Relaxed structures from a DFT study of the gas-phase silylation Ni(dmap)2 + SiH2Cl2 → Ni(SiHCl2)(dmap) + Hdmap; Hdmap: 1-dimethylamino-2-propanol, dmap: 1-dimethylamino-2-propoxide

They can include metastable forms and fragments. Learned potentials proposed many of the starting structures.

A free molecule (5 C, 2 Cl, 13 H, 1 N, 1 Ni, 1 O and 1 Si atoms, triplet), relaxed in ωB97X-D3(BJ):
24
pbc="F F F"
Ni 0.245 1.487 -0.563
C 2.573 -1.638 -1.369
H 2.539 -2.709 -1.107
H 2.908 -1.544 -2.412
H 3.314 -1.139 -0.725
C 1.207 -0.982 -1.204
H 0.495 -1.498 -1.88
O 1.264 0.381 -1.545
C 0.702 -1.105 0.239
H 1.513 -0.798 0.919
H 0.407 -2.139 0.499
N -0.427 -0.171 0.456
C -0.682 0.054 1.885
H -1.512 0.765 2.001
H 0.212 0.482 2.359
H -0.943 -0.892 2.394
C -1.651 -0.646 -0.213
H -2.454 0.085 -0.059
H -1.961 -1.625 0.197
H -1.473 -0.75 -1.291
Cl -3.188 2.697 0.189
Si -1.183 3.272 0.012
H -1.277 4.556 -0.728
Cl -0.628 3.858 1.946

A free molecule (5 C, 2 Cl, 13 H, 1 N, 1 Ni, 1 O and 1 Si atoms, singlet), relaxed in ωB97X-D3(BJ):
24
pbc="F F F"
Ni -0.185 -1.003 -1.06
C 2.099 -0.427 2.189
H 2.315 0.463 2.804
H 1.484 -1.128 2.775
H 3.049 -0.926 1.95
C 1.379 -0.056 0.896
H 2.024 0.666 0.346
O 1.155 -1.21 0.13
C 0.035 0.617 1.178
H -0.543 -0.039 1.847
H 0.134 1.61 1.655
N -0.721 0.727 -0.093
C -0.25 1.861 -0.905
H -0.442 2.821 -0.391
H 0.828 1.764 -1.091
H -0.774 1.859 -1.871
C -2.165 0.85 0.148
H -2.695 0.9 -0.814
H -2.522 -0.03 0.699
H -2.394 1.761 0.731
Cl -0.794 -4.506 -2.154
Si -0.014 -2.63 -2.439
H 0.673 -2.725 -3.75
Cl -1.677 -1.223 -2.782

The reactants' complex (10 C, 2 Cl, 26 H, 2 N, 1 Ni, 2 O and 1 Si atoms, singlet), relaxed in ωB97X-D3(BJ):
44
pbc="F F F"
Ni 0.021 -0.232 -0.237
C -0.86 -0.033 -4.156
H -0.485 0.595 -4.981
H -1.883 0.286 -3.902
H -0.904 -1.075 -4.506
C 0.039 0.057 -2.927
H 1.064 -0.249 -3.231
O -0.444 -0.768 -1.904
C 0.095 1.469 -2.365
H -0.937 1.808 -2.188
H 0.598 2.199 -3.025
N 0.782 1.416 -1.045
C 2.246 1.376 -1.238
H 2.749 1.414 -0.266
H 2.535 0.452 -1.752
H 2.567 2.245 -1.839
C 0.433 2.604 -0.242
H -0.654 2.624 -0.077
H 0.941 2.552 0.728
H 0.733 3.525 -0.771
C -1.025 1.096 3.201
H -1.394 1.819 2.456
H -0.201 1.564 3.758
H -1.842 0.868 3.904
C -0.534 -0.169 2.51
H -0.131 -0.855 3.276
O 0.507 0.118 1.59
C -1.657 -0.878 1.742
H -2.352 -0.133 1.324
H -2.237 -1.546 2.405
N -1.105 -1.633 0.595
C -0.298 -2.788 1.032
H 0.504 -2.465 1.705
H -0.933 -3.523 1.558
H 0.15 -3.26 0.148
C -2.199 -2.108 -0.271
H -2.858 -2.791 0.294
H -2.774 -1.25 -0.639
H -1.771 -2.617 -1.14
Cl 4.333 -1.074 2.312
Si 2.306 -0.355 1.992
H 1.775 -1.209 3.077
H 2.381 -0.7 0.554
Cl 2.72 1.625 2.54
